When BiGaO3(100) (Pcca) with an Ag(111) (Fm-3m) overlayer is calculated with r²SCAN+rVV10 with HSE06 band edges (remark: this method failed a lab check: a barrier's change between two metals on one substrate), the barrier height Φ_Bn is 0.690 eV and the barrier height Φ_Bp is 2.25 eV.
When BaTiO3(11-20) (R3m) with a Cr2AlC(10-10) (P6_3/mmc) overlayer is calculated with r²SCAN+rVV10 with HSE06 band edges (remark: this method failed a lab check: a barrier's change between two metals on one substrate), the barrier height Φ_Bn is 0.225 eV and the barrier height Φ_Bp is 3.44 eV.
When GaN(11-20) (P6_3mc) with a LaCuO3(01-12) (R-3c) overlayer is calculated with r²SCAN+rVV10 with HSE06 band edges (remark: this method failed a lab check: a barrier's change between two metals on one substrate), the barrier height Φ_Bn is 2.65 eV and the barrier height Φ_Bp is 0.545 eV.
When LiC(101) (Immm) with an Al(111) (Fm-3m) overlayer is calculated with r²SCAN+rVV10 with HSE06 band edges (remark: this method failed a lab check: a barrier's change between two metals on one substrate), the barrier height Φ_Bn is 0.433 eV and the barrier height Φ_Bp is 4.21 eV.
When AlInAs2(112) (P-4m2) [zincblende (110)] with an Ag(100) (Fm-3m) overlayer, lattice match 4 is calculated with r²SCAN+rVV10 with HSE06 band edges (remark: this method failed a lab check: a barrier's change between two metals on one substrate), the barrier height Φ_Bn is 0.658 eV and the barrier height Φ_Bp is 0.740 eV.
We ran r²SCAN+rVV10 with HSE06 band edges on Si(100) (Fd-3m) with an YCo5(10-10) (P6/mmm) overlayer (remark: this method failed a lab check: a barrier's change between two metals on one substrate) and found that its barrier height Φ_Bn is 0.598 eV and its barrier height Φ_Bp is 0.518 eV.
We ran r²SCAN+rVV10 with HSE06 band edges on the MoSi2N4 monolayer/Rh(100) interface (remark: this method failed a lab check: a barrier's change between two contacts, against spectra) and found that its barrier height Φ_Bn is 0.432 eV and its barrier height Φ_Bp is 1.94 eV.
When the α-In2Se3 monolayer (octahedral In down)/Rh(100) interface is calculated with r²SCAN+rVV10 with HSE06 band edges (remark: the sheet didn't stay whole; this method failed a lab check: a barrier's change between two contacts, against spectra), the barrier height Φ_Bn is -0.109 eV and the barrier height Φ_Bp is 1.65 eV.
We ran r²SCAN+rVV10 with HSE06 band edges on InGaSb2(001) (P-4m2) [zincblende (100)] with a NdSb(100) (Fm-3m) overlayer (remark: this method failed a lab check: a barrier's change between two metals on one substrate; 4f levels left out) and found that its barrier height Φ_Bn is 0.362 eV and its barrier height Φ_Bp is -0.249 eV.
When the Tl(0001)/ZrO2(101) (tetragonal zirconia type) interface is calculated with r²SCAN+rVV10 with HSE06 band edges, the barrier height Φ_Bn is 1.11 eV.
When InGaAs2(100) (P-4m2) [zincblende (110)] with a TiSi2(010) (Cmcm) overlayer is calculated with r²SCAN+rVV10 with HSE06 band edges (remark: this method failed a lab check: a barrier's change between two metals on one substrate), the barrier height Φ_Bn is 0.0524 eV and the barrier height Φ_Bp is 0.507 eV.
We ran r²SCAN+rVV10 with HSE06 band edges on Dy2O3(110) (Ia-3) with an Ag(100) (Fm-3m) overlayer (remark: this method failed a lab check: a barrier's change between two metals on one substrate; 4f levels left out) and found that its barrier height Φ_Bn is 2.32 eV and its barrier height Φ_Bp is 3.17 eV.
When LiO(11-20) (P6_3/mmc) with a Mg(0001) (P6_3/mmc) overlayer, lattice match 3 is calculated with r²SCAN+rVV10 with HSE06 band edges (remark: this method failed a lab check: a barrier's change between two metals on one substrate), the barrier height Φ_Bn is 1.52 eV and the barrier height Φ_Bp is 2.84 eV.
We ran r²SCAN+rVV10 with HSE06 band edges on I4/mmm TaNi2(110) on P-3m1 ZrSe2(0001) (remark: this method failed a lab check: a barrier's change between two metals on one substrate) and found that its barrier height Φ_Bn is 0.145 eV and its barrier height Φ_Bp is 0.700 eV.
We ran r²SCAN+rVV10 with HSE06 band edges on MnO(100) (Fm-3m) with a TaNi3(010) (Pmmn) overlayer (remark: this method failed a lab check: a barrier's change between two metals on one substrate) and found that its barrier height Φ_Bn is 0.817 eV and its barrier height Φ_Bp is 2.19 eV.
When LiAlGe(100) (F-43m) with a ZrRh3(100) (Pm-3m) overlayer is calculated with r²SCAN+rVV10 with HSE06 band edges (remark: this method failed a lab check: a barrier's change between two metals on one substrate), the barrier height Φ_Bn is 0.250 eV and the barrier height Φ_Bp is 0.0753 eV.